We ran TASK on an H atom in an interstitial position near the boundary between orthorhombic HfO₂(100) and amorphous SiO₂ (0.7 Å from interface 1 in a-SiO₂, bonded to 1 O for q = +1 and to 1 Si for q = -1) (remark: one site in one model; the same calculation in HSE06 missed its lab check) and found that its position of the +1/-1 level above the valence-band top of orthorhombic HfO₂ is 3.45 eV.